| Crystal | Space group | Case | Method | Remark | Result |
|---|---|---|---|---|---|
| AlF adsorbate on γ-phase TiAl(110) with Al termination | - | - | optB88-vdW//rev-vdW-DF2 | the same calculation in rev-vdW-DF2 missed its lab check on binding energies | harmonic free energy of adsorption at 10 Pa (200 °C) -0.88 eV; harmonic free energy of adsorption at 10 Pa (300 °C) -0.65 eV; harmonic free energy of adsorption at 10 Pa (400 °C) -0.43 eV |
| amorphous In-Ga-Zn oxide (In:Ga:Zn = 1:3:6) | - | O atom (neighbours Ga at 1.89 Å (which has 4 O), Ga at 1.97 Å (3 O), Zn at 2.15 Å (5 O), Zn at 2.18 Å (4 O); 2.55 Å from the defect) at an O vacancy holding one H (charge -1; as H on metal; the missing O was bonded to 2 Ga and 1 Zn; nearest metals Ga at 1.8 Å, Zn at 2.0 Å, Ga at 2.4 Å, Zn at 2.5 Å and Zn at 3.1 Å) | r²SCAN ΔSCF | not checked against measurements; a learned potential made the glass; it may ionize in a larger cell; metals trap two of the electrons, and in HSE06 such forms are almost never as stable as charge +1; without the cell's charged background, about 0.2 eV higher per unit of positive charge | core-level O 1s binding-energy shift (relative to its element's mean in the defect-free film) -0.01 eV |
| amorphous SiO<sub>2</sub> with 4.1 OH/nm² | - | reaction [C4H9O3P]H* + HfCl4 → [C4H9O3P]HfCl3* + HCl at a full inhibitor layer of butylphosphonic acid (bound by BuPO3H2 + OH* → PC4H10O3* + H2O; 3.4 per nm²), 1.45 nm² supercell, gas pressure 10 Pa | transition-state theory on optB88-vdW//r²SCAN+rVV10 | not checked against measurements; a chelated product may be lower; one patch of a glass that a learned potential made; the separated products may be too high; the slab has a lower form; with estimated vibrations | Arrhenius activation energy of desorption of the gaseous product (250 °C) 0.39 eV; log10 of the rate constant of desorption of the gaseous product in s⁻¹ (250 °C) 11.5 |
| intermediate in the aqueous cleavage of the Si-Si bond of SiH3-SiH3 (a cluster model of silicon) by NH3 | - | 3 further explicit waters, etchant at 1 mol/L, direct path with no adduct; at this point: with the bond broken and a new group on the center | ωB97M-V/SMD//B3LYP-D4 | - | intrinsic atomic orbital charge on the central Si 0.94 e; intrinsic atomic orbital charge on the leaving Si -0.29 e; Si-N Wiberg bond order (new bond) 0.67 |
| wz-GaN:Mg,Ge with 16.7% Mg and 16.7% Ge as percentages of all cation sites | - | relaxed lattice parameters and positions (zero stress), one Ga<sub>32</sub>Mg<sub>8</sub>Ge<sub>8</sub>N<sub>48</sub> SQS, no configurational averaging | PBEsol | the same calculation in r2SCAN+rVV10 missed its lab check | optical permittivity perpendicular to c 5.81; optical permittivity along c 6.02 |
| wz-AlN:Li,Si with 8.33% Li and 16.7% Si as percentages of all cation sites | - | fully relaxed, single Al<sub>36</sub>Si<sub>8</sub>Li<sub>4</sub>N<sub>48</sub> SQS, single domain | r²SCAN+rVV10 | this method missed its lab check | piezoelectric constant d33 4.8 pm/V; piezoelectric constant d31 -1.9 pm/V; piezoelectric constant d15 -2.5 pm/V; piezoelectric constant d33,f of a clamped film (along c) 3.75 pm/V |
| gas-phase oxidative addition Pt(CH3)2(cod) + H2O → PtH(CH3)2(cod)(OH) | - | cod: 1,5-cyclooctadiene | ωB97M-V//ωB97X-D3(BJ) | - | Eckart tunneling factor at the highest transition state (100 °C) 2.5; Eckart tunneling factor at the highest transition state (200 °C) 1.7; Eckart tunneling factor at the highest transition state (300 °C) 1.4; Eckart tunneling factor at the highest transition state (400 °C) 1.3 |
| wurtzite AlN with Mg on 16.7% of the cation sites and V on 8.33% of the cation sites | - | stress-free, one quasi-random Al36Mg8V4N48 cell | LDA | the same calculation in r2SCAN+rVV10 missed its lab check | electromechanical coupling kt² 9.9 % |
| Sc substituting for Al at the Σ3 (112)[1-10] symmetric tilt grain boundary in L12 Al3Sc | - | one antisite atom per 1.64 nm² | PBEsol | not checked against measurements | segregation energy from a substitutional site in bulk Al3Sc (negative if bound) (most stable site) -1.70 eV |
| Y on Mo's site beside a vacancy of S in free-standing monolayer 2H-MoS2 | - | - | rev-vdW-DF2 | - | most stable charge with Fermi level in mid gap -1 e |
| Co | P6<sub>3</sub>/mmc | random distribution of interstitial oxygen, c = 6.2/100 per lattice site, FM starting guess, static ions, averaged over current directions, 1/ρ = 1/ρ_↑ + 1/ρ_↓ | LDA + Kubo-Greenwood on PBEsol geometries | not checked against measurements; spin mixing could raise it | residual resistivity 67.2 μΩ cm; residual resistivity per defect concentration 11 μΩ cm per % of sites |
| gas-phase reaction P(NHtBu)3 → P(NHtBu)2 + NHtBu | - | - | a collision-limit estimate on PBE0-D3(BJ) | not checked against measurements | log10 of an upper bound on the high-pressure rate constant in s⁻¹ (200 °C) -11.4; log10 of an upper bound on the high-pressure rate constant in s⁻¹ (300 °C) -5.6; log10 of an upper bound on the high-pressure rate constant in s⁻¹ (400 °C) -1.5 |